Simulation summary

Q: What does DFT-r2SCAN give for chlorine incorporated in place of oxygen in an amorphous In-Zn-O network (In-to-Zn ratio of 1 to 3) (at an O site with original bond lengths of 1.95, 1.98 and 2.01 Å (Zn–O) and 2.22 Å (In–O)) (remark: a learned potential made the glass; not checked against measurements; one site in one model)?
A: The reaction energy of filling the O vacancy (negative if favourable) (from ½Cl2, charge 0 when empty and +1 when filled, Fermi level at the conduction band minimum) is -2.55 eV and the reaction energy of filling the O vacancy (negative if favourable) (from ½Cl2, charge +2 when empty and +1 when filled, Fermi level at the conduction band minimum) is -3.01 eV.